CuMoSbO6 (#102); r²SCAN+U; magnitude of the spin contribution to the copper magnetic moment in the presence of SOC: 0.69 μ_B; magnitude of the spin contribution to the molybdenum magnetic moment in the presence of SOC: 0.55 μ_B
Ba5Zr2N6 (#15); r²SCAN; effective mass of electrons along the crystallographic b axis: 0.55 m₀; electron m* at 25° relative to [101]: 0.63 m₀; electron m* at 9° relative to [10−1]: 0.80 m₀